| Formula | Space group | Case | Method | Root-mean-square displacement of H along one axis at 298 K by a learned potential [Å] |
|---|---|---|---|---|
| MgWH4 | I4_1/amd | element: H | PET-MAD, harmonic, on a structure that the potential relaxed and DFT didn't | 0.130 |